Within HSE03, Ti₃Mo₅ (P4/mmm) ((110) plane strained biaxially by +2.4%, remaining dimensions unchanged) is found to have a calculated energy band gap of 0.0 eV.
Within vdW-DF-cx, MnAgCuAl (F4̄3m) ((001) plane strained biaxially by +2%) is found to have a calculated energy band gap of 0.0 eV.
wolframite-type ScTaO4 (P2/c) (+2.4% uniaxial strain along [010]) was studied in evGW0@r2SCAN, where its calculated energy band gap equals 6.3 eV.
Within LDA, InGa₂AlAs₄ (Pm) (uniaxial strain ∥ [100]: +1.5%) is found to have a calculated energy band gap of 0.0 eV.
Within HSE06+D3(BJ), C₂₂H₁₄N₂ (P2₁/c) (under 1 GPa) is found to have a calculated energy band gap of 2.8 eV.
Within GGA-PBEsol, Cd₃HgSe₄ (Amm2) (remark: doubtful: the gap is so narrow that the bands may be crossed or inverted) is found to have a calculated energy band gap of 0.0 eV.
Ba3Cu6SiGe2 (C2/m) was studied in HSE12, where its calculated energy band gap equals 0.0 eV.
Within PBE0, Nb2CoIrSi2 (P-4m2) is found to have a calculated energy band gap of 1.8 eV.
C₂₈H₁₀F₈Se₄ (P2₁/c) (at the lattice parameters of C₂₈H₁₀F₈S₄) was studied in PBE0-1/3, where its calculated energy band gap equals 3.0 eV.
GaInPAs (Pmm2) was studied in M06-HF, where its calculated energy band gap equals 5.7 eV.
Within HSE, SrTaO3 (I4/mcm) is found to have a calculated energy band gap of 0.0 eV.
Within rev-vdW-DF2, LuSe2 (Pmmn) is found to have a calculated energy band gap of 0.0 eV.
Ag₇Cu (P4/mmm) ((110) plane strained biaxially by -2%) was studied in vdW-DF-cx, where its calculated energy band gap equals 0.0 eV.
LaO2 (C2/m) was studied in WC, where its calculated energy band gap equals 3.2 eV.
Within HSE, rutile MoO₂ ((110) plane strained biaxially by +0.75%) is found to have a calculated energy band gap of 0.0 eV.
Cd₃HgS₃Te (P3m1) (under 4 GPa) was studied in TPSSh, where its calculated energy band gap equals 0.2 eV.
Within HSE, Cs₃RhF₆ (C2/m) (uniaxial strain ∥ [010]: +1%) is found to have a calculated energy band gap of 4.7 eV.
Within r²SCAN, Tl3BiTe4 (I4/mmm) is found to have a calculated energy band gap of 0.0 eV.
Within WC, Ti₄InN₂S (P6̄m2) ((112̄0) plane strained biaxially by -1.2%) is found to have a calculated energy band gap of 0.0 eV.
Within HSE, CaAuSb (P6₃mc) ((101̄0) plane strained biaxially by +2.4%) is found to have a calculated energy band gap of 0.0 eV.
YNiAl₄Ge₂ (R3̄m) was studied in WC, where its calculated energy band gap equals 0.0 eV.
Hf3Ti2S5Se5 (Cm) (-3% biaxial strain in the (010) plane) was studied in HSE06+D3(BJ), where its calculated energy band gap equals 0.5 eV.
Cu₂ZnSiTe₂Se₂ (Fmm2) (under 8 GPa) was studied in optPBE-vdW, where its calculated energy band gap equals 0.2 eV.
Within MS0, Si7C (Pmm2) is found to have a calculated energy band gap of 0.1 eV.
Within GGA-PBEsol, Au₂HgSiSSe₃ (Cm) (remark: doubtful: it relaxed to a cell whose proportions differ from the given one's by over 8%) is found to have a calculated energy band gap of 0.4 eV.
Within HSE, K₄Sn₄As₂SbP (Cm) (at the lattice parameters of K₄Pb₄As₂SbP) is found to have a calculated energy band gap of 0.5 eV.
Within GGA-PBEsol, MnAg₄Sn (R3m) is found to have a calculated energy band gap of 0.0 eV.
Within HSE06+D3(BJ), C₂₄H₂₂N₂O₄ (P1̄) (under 1.5 GPa) is found to have a calculated energy band gap of 2.2 eV.
Within HSE, Ca2IrBiO6 (P-1) (on the lattice of Sr2IrBiO6) (remark: doubtful) is found to have a calculated energy band gap of 0.7 eV.
Within vdW-DF-cx, MgHCl (P6₃/mmc) ((112̄0) plane strained biaxially by +2.25%) is found to have a calculated energy band gap of 3.1 eV.
C6H12N2S4 (P-1) was studied in HISS, where its calculated energy band gap equals 1.6 eV.
Within HSE, LiBi₂NbSe₆ (C2/m) is found to have a calculated energy band gap of 0.9 eV.